r2SCAN+rVV10 gives 2-dimethylaminoethanol adsorbed on α-cristobalite SiO2(101) with 4.9 single silanols per nm² (coverage 0.61 per nm², intact) a deformation energy of the surface of 0.58 eV, a deformation energy of the adsorbate of 0.11 eV, an interaction energy of the deformed adsorbate and surface of -1.91 eV and a nonlocal dispersion term of the adsorption energy of -0.31 eV.

r2SCAN+rVV10 gives InMe3 adsorbed on Si(100)-(2×1), with one NH2 and one H on each dimer, and every NH2 on the same side of the row (coverage 0.85 per nm², intact) a deformation energy of the surface of 0.18 eV, a deformation energy of the adsorbate of 0.10 eV, an interaction energy of the deformed adsorbate and surface of -1.24 eV and a nonlocal dispersion term of the adsorption energy of -0.31 eV.

r2SCAN+rVV10 gives SiH(NMe2)3 adsorbed on bare Ru(0001) (molecular adsorption, coverage 0.99 nm⁻²) (remark: at best metastable, as a reacted form is lower in r2SCAN+rVV10) a deformation energy of the surface of 0.31 eV, a deformation energy of the adsorbate of 2.03 eV, an interaction energy of the deformed adsorbate and surface of -4.45 eV and a nonlocal dispersion term of the adsorption energy of -1.27 eV.

r2SCAN+rVV10 gives H2 adsorbed on bare α-Al2O3(0001) (coverage 0.73 per nm², intact) a deformation energy of the surface of 0.03 eV, a deformation energy of the adsorbate of 0.00 eV, an interaction energy of the deformed adsorbate and surface of -0.26 eV, a nonlocal dispersion term of the adsorption energy of -0.05 eV, a zero-point energy change on adsorption of 0.11 eV and a highest harmonic wavenumber of the adsorbate of 4234 cm-1.

r2SCAN+rVV10 gives AlCl3 adsorbed on Ge(100)-(2×1), with one OH and one H on each dimer, and every OH on the same side of the row (coverage 0.78 per nm², intact) a deformation energy of the surface of 0.36 eV, a deformation energy of the adsorbate of 0.57 eV, an interaction energy of the deformed adsorbate and surface of -3.30 eV, a nonlocal dispersion term of the adsorption energy of -0.34 eV, a zero-point energy change on adsorption of 0.03 eV and a highest harmonic wavenumber of the adsorbate of 658 cm-1.

r2SCAN+rVV10 gives SiH3(NMe2) adsorbed on hydroxylated monoclinic HfO2(001), with 7.6 bridging OH per nm² (coverage 0.95 per nm², intact) (remark: partly dissociated, with a bond stretched by over 18%) a deformation energy of the surface of 0.85 eV, a deformation energy of the adsorbate of 2.72 eV, an interaction energy of the deformed adsorbate and surface of -4.58 eV and a nonlocal dispersion term of the adsorption energy of -0.53 eV.

r2SCAN+rVV10 predicts that trifluoroacetylacetone (enol) adsorbed on bare TiN(100) (molecular adsorption, coverage 0.86 nm⁻²) (remark: at best metastable, as a reacted form is lower in r2SCAN+rVV10) has a deformation energy of the surface of 0.97 eV, a deformation energy of the adsorbate of 2.55 eV, an interaction energy of the deformed adsorbate and surface of -6.42 eV and a nonlocal dispersion term of the adsorption energy of -0.65 eV.

r2SCAN+rVV10 predicts that SiH(NMe2)3 adsorbed on θ-TaN(0001), with a full layer of NH in the places of the next N (molecular adsorption, coverage 1.12 nm⁻²) (remark: an idealized termination) has a deformation energy of the surface of 0.01 eV, a deformation energy of the adsorbate of 0.03 eV, an interaction energy of the deformed adsorbate and surface of -0.73 eV and a nonlocal dispersion term of the adsorption energy of -0.58 eV.